DFT results

Task: estimate the PBE0-D3(BJ) on r²SCAN+rVV10 geometries result for one Xe atom in non-crystalline SiCN hydrogenated to 39 at.% H (cell formula Si36N22C28H54) (at the limiting aperture of a single model cell, centered 1.57 Å from the closest atom of the undeformed glass, with a nearest contact of 2.81 Å from diffusant Xe to network H) (remark: not checked against measurements; the glass is a bond-switching model).
Answer: energy barrier for permeation from the gas phase to the highest saddle point on the most favourable path through the glass 0.41 eV and overall diffusion barrier along the optimal minimum-energy path (MEP) through the glass, referenced to the lowest-energy site 0.84 eV

Q: What does LC-ωPBE-D3(BJ)/SMD//B3LYP-D4 give for Sc–O bond cleavage in Sc(OH)2(H2O)-OSc(OH)2(H2O) (a cluster model of Sc2O3) by HF2⁻ in aqueous solution (3 extra explicit H2O, [etchant] = 1 M, incoming ligand coordinates to the metal first) (remark: this method missed its lab check; the metal has fewer neighbors than in many solids, so may react far more easily than its film; the metal may hold too few waters; ωB97M-V's barriers on metals are below measured ones; forms with a further bridge, which can be much lower, were left out)?
A: The Gibbs energy of activation at 25 °C taken as the largest increase from the reactants or any preceding minimum is 51.4 kJ/mol and the base-10 logarithm of the per-bond Eyring rate in s⁻¹ at 25 °C and an etchant concentration of 1 mol L⁻¹ is 3.8.

Q: What does DFT (r2SCAN) give for a substitutional Rh impurity at the Hf site in m-HfO2 (charge -3, atom: Rh with 4 O at 1.99 to 2.10 Å and 1 Hf at 2.70 Å, part of the defect)?
A: The ground-state Bader charge of Rh is 0.61 e.

Q: What does r²SCAN+rVV10 on rescaled PBEsol geometries give for the [11-2]-oriented open step edge on the (111) face of NiSi2 (structure: fluorite (C1), reconstruction: none, terrace termination: full Si-Ni-Si layer, step height: one layer, vicinal surface: (132), terrace width: 7.6 Å, edge termination: third lowest in PBEsol energy at mid-range μ, least coordinated atom: Ni (CN 4), Si deficiency relative to bulk and terraces: 1 per period) (remark: rough, as it depends on the slab's thickness; such dipoles came out smaller than the few measured ones)?
A: The step-induced dipole moment μ per edge repeat (μ > 0 lowers the work function) is 0.036 D.

Q: What does transition-state theory on r²SCAN+rVV10 give for the reaction MoO2Cl2 → MoO2Cl* + Cl* at a full inhibitor layer of bis(dimethylamino)dimethylsilane (bound by SiMe2(NMe2)2 → SiC6H17N2* + ½ H2; 1.9 per nm²) on clean Ru(0001) surface (1.57 nm² slab cell, gas phase at 10 Pa) (remark: not checked against measurements; from a constrained structure, not a true saddle; the adsorbed precursor is ionized, so this holds only at about one per cell; the inhibitors move aside, over an unknown barrier; the top may be a constrained point on the way into the layer; with estimated vibrations)?
A: The log10 of the first-order pre-exponential factor for reaction of the adsorbed species in s⁻¹ at 400 °C is 12.2 and the log10(k/s⁻¹) from the adsorbed state at 400 °C is 9.3.

Task: estimate the harmonic transition-state theory on optB88-vdW//rev-vdW-DF2 result for SiBrI* → SiBr* + I* on the Si-terminated tetragonal MoSi2(112) surface (remark: the same calculation in rev-vdW-DF2 missed its lab check on barriers; the surface itself rearranges).
Answer: log10(k_rev/s⁻¹) at 300 °C, per site at unit coverages 9.5

Q: What does scalar-relativistic r²SCAN give for an isolated system of one neutral cesium atom and one neutral tantalum atom (lowest state identified, atoms colliding head-on, vs. initial relative kinetic energy) (remark: not checked against measurements)?
A: The classical turning point at 300 eV is 1.012 Å, the classical turning point at 1000 eV is 0.753 Å and the classical turning point at 3000 eV is 0.555 Å.

Task: estimate the ωB97M-V//ωB97X-D3(BJ) result for the gas-phase dissociation ZnCl2(NHMe2)⁺ (in loosely held pieces) → ZnCl2⁺ + HNMe2 (remark: not checked against measurements).
Answer: 0 K dissociation energy 3.90 eV

Q: What does r²SCAN+rVV10 give for one CO2 molecule in a-SiO2 (normal density, bond-switching model) (at rest in the lowest-energy site of one cell, centered 2.97 Å from the nearest atom of the pristine glass, shortest contact C–O 2.98 Å) (remark: the glass is a bond-switching model)?
A: The 7th highest harmonic frequency of the guest (host atoms fixed) is 50 cm^-1 and the 8th highest harmonic frequency of the guest (host atoms fixed) is 50 cm^-1.

Q: What does ωB97M-V//ωB97X-D3(BJ) give for the gas-phase dissociative electron attachment e⁻ + Se(NMe2)2 → Se(NMe2) + NMe2⁻ (remark: not checked against measurements)?
A: The thermodynamic threshold energy at 0 K is 1.31 eV.

Q: What does DFT (r2SCAN) give for a pair made of Al on a lattice site and H at an interstitial site in cubic diamond (C) (lowest-energy structure taken separately for each charge) (remark: the pair may not be bound)?
A: The relaxation volume (charge state -1, electron reservoir at the VBM) is 15.3 Å^3, the relaxation volume ΔV_rel of the -1 charge state, Fermi energy at the conduction band edge is 14.5 Å^3, the min. slope of formation energy vs. (001) biaxial tensile strain across orientational variants of the defect, q = -1, EF = VBM is -817 meV/%, the biaxial strain coefficient of the defect formation energy ((001) plane, tensile positive), highest value over all orientations, charge state -1, Fermi energy at the valence-band edge is -671 meV/%, the dE_f/dε for uniaxial stress ∥ [110] (ε > 0 in tension, q = -1, EF = E_VBM, min. over orientations) is -517 meV/% and the formation energy change per unit tensile strain under [110] uniaxial stress, highest value over orientations, q = -1, EF at the valence band maximum is -284 meV/%.

Q: What does DFT (r2SCAN) give for one impact of a neutral 8 eV He atom on bare W(100) (incident along the normal, on a line that passes 1.27 Å from W at the top and 1.01 Å from W 1.5 Å below the top, slab at 0 K, at the moment of the greatest force on the projectile) (remark: not checked against measurements; one trajectory, not a mean)?
A: The potential energy U, with U = 0 for the slab at rest and the projectile infinitely far away is 4.41 eV.